DFT results

We ran r2SCAN+U with independent particles and r2SCAN+U's gap, where absorption reaches 1 per μm on CuO (C2/c) (gap: own, wavelength: 589, thickness: 30) (remark: by direct transitions alone, 0.34 eV above the indirect gap) and found that its optical absorption edge taken at α = 1 μm⁻¹ is 1.78 eV. When SrLaMoTcO6 (P21) is calculated with r2SCAN+U with independent particles and r2SCAN+U's gap, where absorption reaches 1 per μm (remark: by direct transitions alone, 0.45 eV above the indirect gap), the optical absorption edge taken at α = 1 μm⁻¹ is 1.24 eV. We ran r2SCAN+rVV10 with independent particles and HSE06's gap, where absorption reaches 1 per μm on K2MgTe2 (Ibam) (remark: by direct transitions alone, 0.18 eV above the indirect gap) and found that its optical absorption edge taken at α = 1 μm⁻¹ is 3.44 eV. When CaLaZnNbN4 (I-4) is calculated with r2SCAN with independent particles and HSE06's gap, where absorption reaches 1 per μm (remark: by direct transitions alone, 0.22 eV above the indirect gap), the optical absorption edge taken at α = 1 μm⁻¹ is 3.44 eV. We ran r2SCAN with independent particles and HSE06's gap, where absorption reaches 1 per μm on Zn3ZrTi2N6 (P31m) (gap: HSE06, wavelength: 589, thickness: 500) (remark: by direct transitions alone, 0.37 eV above the indirect gap) and found that its optical absorption edge taken at α = 1 μm⁻¹ is 2.92 eV. When BaSrZr2SeS5 (Pmc21) (gap: own, wavelength: 1550, thickness: 500) is calculated with r2SCAN with independent particles and r2SCANh's gap, where absorption reaches 1 per μm, the optical absorption edge taken at α = 1 μm⁻¹ is 2.00 eV. When Zn3SnGeTe5 (R3m) is calculated with r2SCAN with independent particles and HSE06's gap, where absorption reaches 1 per μm (remark: by direct transitions alone, 0.14 eV above the indirect gap), the optical absorption edge taken at α = 1 μm⁻¹ is 1.24 eV. When Y3Zr9Pt9Au3Sb16 (P1) is calculated with r2SCAN with independent particles and HSE06's gap, where absorption reaches 1 per μm (remark: by direct transitions alone, 0.33 eV above the indirect gap), the optical absorption edge taken at α = 1 μm⁻¹ is 1.23 eV. When CaCuO2 (Cmmm) is calculated with r2SCAN+U with independent particles and r2SCAN+U's gap, where absorption reaches 1 per μm (remark: by direct transitions alone, 0.49 eV above the indirect gap), the optical absorption edge taken at α = 1 μm⁻¹ is 1.86 eV. We ran r2SCAN+rVV10 with independent particles and HSE06's gap, where absorption reaches 1 per μm on InS (P-3m1) and found that its optical absorption edge taken at α = 1 μm⁻¹ is 1.63 eV. When ordered Sr0.5Ca0.5O2 (C2/m) (gap: HSE06, wavelength: 589, thickness: 500) is calculated with r2SCAN with independent particles and HSE06's gap, where absorption reaches 1 per μm, the optical absorption edge taken at α = 1 μm⁻¹ is 5.05 eV. When ordered MgTe0.5S0.5 (P63/mmc) is calculated with r2SCAN+rVV10 with independent particles and HSE06's gap, where absorption reaches 1 per μm (remark: by direct transitions alone, 1.63 eV above the indirect gap), the optical absorption edge taken at α = 1 μm⁻¹ is 3.03 eV. We ran r2SCAN+rVV10 with independent particles and HSE06's gap, where absorption reaches 1 per μm on Mg2SnS2Cl4 (P-3m1) (remark: by direct transitions alone, 0.63 eV above the indirect gap) and found that its optical absorption edge taken at α = 1 μm⁻¹ is 3.12 eV. When Li2Sr5Ca10Si4S18 (R-3m) is calculated with r2SCAN+rVV10 with independent particles and HSE06's gap, where absorption reaches 1 per μm, the optical absorption edge taken at α = 1 μm⁻¹ is 1.48 eV. When CdZnAs4 (F222) is calculated with r2SCAN with independent particles and HSE06's gap, where absorption reaches 1 per μm (remark: by direct transitions alone, 0.55 eV above the indirect gap), the optical absorption edge taken at α = 1 μm⁻¹ is 1.69 eV. When KSe2 (Cmc21) is calculated with an independent-particle absorption spectrum (r2SCAN+rVV10, shifted to HSE06's gap), the optical absorption edge taken at α = 1 μm⁻¹ is 1.30 eV, the Δn(ω→0) in the IPA is 0.259, the variation of the optical absorption onset with polarisation is 0.50 eV, the long-wavelength refractive index (IPA) is 2.55, the independent-particle electronic dielectric constant is 6.51 and the photovoltaic efficiency limit for an absorber thickness of 100 nm is 20.8 %. When PrAc2RhO7 (Cmcm) is calculated with an independent-particle absorption spectrum (r2SCAN, shifted to HSE06's gap) (remark: by direct transitions alone, 0.12 eV above the indirect gap), the optical absorption edge taken at α = 1 μm⁻¹ is 1.25 eV. When VO (P63/mmc) (gap: HSE06, wavelength: 589, thickness: 500) is calculated with r2SCAN+U with independent particles and HSE06's gap, where absorption reaches 1 per μm (remark: by direct transitions alone, 0.30 eV above the indirect gap), the optical absorption edge taken at α = 1 μm⁻¹ is 3.50 eV. We ran r2SCAN+U with independent particles and r2SCAN+U's gap, where absorption reaches 1 per μm on La3TaV2O9 (P21/c) (gap: own, wavelength: 589, thickness: 50) and found that its optical absorption edge taken at α = 1 μm⁻¹ is 1.58 eV. When Li6BP(PO4)2 (Imm2) is calculated with r2SCAN with independent particles and HSE06's gap, where absorption reaches 1 per μm, the optical absorption edge taken at α = 1 μm⁻¹ is 1.25 eV. When LiMg6Ga2AlTe9 (C222) is calculated with r2SCAN+rVV10 with independent particles and HSE06's gap, where absorption reaches 1 per μm (remark: by direct transitions alone, 0.19 eV above the indirect gap), the optical absorption edge taken at α = 1 μm⁻¹ is 1.25 eV. We ran r2SCAN with independent particles and HSE06's gap, where absorption reaches 1 per μm on NaB3Se5 (Pna21) (gap: HSE06, wavelength: 589, thickness: 500) (remark: by direct transitions alone, 0.10 eV above the indirect gap) and found that its optical absorption edge taken at α = 1 μm⁻¹ is 3.30 eV. We ran r2SCAN+U with independent particles and r2SCAN+U's gap, where absorption reaches 1 per μm on TiVO3 (R-3) (gap: own, wavelength: 589, thickness: 500) (remark: by direct transitions alone, 0.20 eV above the indirect gap) and found that its optical absorption edge taken at α = 1 μm⁻¹ is 1.24 eV. When AlWO4 (C2/m) is calculated with r2SCAN with independent particles and G0W0's gap, where absorption reaches 1 per μm (remark: by direct transitions alone, 0.10 eV above the indirect gap), the optical absorption edge taken at α = 1 μm⁻¹ is 2.81 eV. When AlSbO4 (Cmm2) (gap: G0W0, wavelength: 589, thickness: 500) is calculated with r2SCAN with independent particles and G0W0's gap, where absorption reaches 1 per μm (remark: 2.29 eV above the gap), the optical absorption edge taken at α = 1 μm⁻¹ is 4.63 eV. We ran r2SCAN with independent particles and HSE06's gap, where absorption reaches 1 per μm on Ba2Pb2ZrO6 (R-3) (remark: by direct transitions alone, 0.47 eV above the indirect gap) and found that its optical absorption edge taken at α = 1 μm⁻¹ is 3.56 eV. When YSiHBrF3 (Cmcm) is calculated with r2SCAN with independent particles and HSE06's gap, where absorption reaches 1 per μm, the optical absorption edge taken at α = 1 μm⁻¹ is 3.51 eV. We ran r2SCAN+rVV10 with independent particles and HSE06's gap, where absorption reaches 1 per μm on Mg2Zn3(Br3)2(OH)8 (P-1) (remark: by direct transitions alone, 0.09 eV above the indirect gap) and found that its optical absorption edge taken at α = 1 μm⁻¹ is 2.45 eV. We ran r2SCAN+rVV10 with independent particles and HSE06's gap, where absorption reaches 1 per μm on Zn7Al2O14H14Br6F4 (P-1) (remark: by direct transitions alone, 0.06 eV above the indirect gap) and found that its optical absorption edge taken at α = 1 μm⁻¹ is 2.86 eV. When LiAgTiO3 (C2/m) (gap: HSE06, wavelength: 589, thickness: 500) is calculated with r2SCAN with independent particles and HSE06's gap, where absorption reaches 1 per μm (remark: by direct transitions alone, 0.06 eV above the indirect gap), the optical absorption edge taken at α = 1 μm⁻¹ is 3.26 eV. When HfSn6S8 (Fm-3m) is calculated with an independent-particle absorption spectrum (r2SCAN, shifted to HSE06's gap), the optical absorption edge taken at α = 1 μm⁻¹ is 0.78 eV, the Δn(ω→0) in the IPA is 0.000, the variation of the optical absorption onset with polarisation is 0.00 eV, the long-wavelength refractive index (IPA) is 4.06, the independent-particle electronic dielectric constant is 16.45 and the photovoltaic efficiency limit for an absorber thickness of 100 nm is 13.9 %. We ran r2SCAN+rVV10 with independent particles and HSE06's gap, where absorption reaches 1 per μm on Mg3Te2I2 (P-3m1) (remark: by direct transitions alone, 0.89 eV above the indirect gap) and found that its optical absorption edge taken at α = 1 μm⁻¹ is 3.33 eV.